DFT-r2SCAN run on FeCoAs4 (P2/m) finished: elastic constant (C11) = 304 GPa, elastic constant (C12) = 105 GPa, elastic constant (C13) = 59.7 GPa, elastic constant (C22) = 195 GPa, elastic constant (C23) = 38.4 GPa, elastic constant (C33) = 340 GPa
r²SCAN+rVV10 run on germanium ditelluride (GeTe2) (I-42d) finished: elastic constant (C11) = 32.6 GPa, elastic constant (C12) = 0.6 GPa, elastic constant (C13) = 22.0 GPa, elastic constant (C33) = 33.8 GPa, elastic constant (C44) = 22.7 GPa, elastic constant (C66) = 9.4 GPa
r²SCAN+rVV10 run on C2H10Ce2F10N2 (C2/c) finished: elastic constant (C44) = 29.9 GPa, elastic constant (C55) = 17.6 GPa, elastic constant (C66) = 15.2 GPa, elastic constant (C15) = 13.9 GPa, elastic constant (C25) = 12.4 GPa, elastic constant (C35) = -3.0 GPa
DFT-r2SCAN run on Ti6FeS2 (P-62m) finished: elastic constant (C11) = 253 GPa, elastic constant (C12) = 94.2 GPa, elastic constant (C13) = 99.9 GPa, elastic constant (C33) = 225 GPa, elastic constant (C44) = 99.8 GPa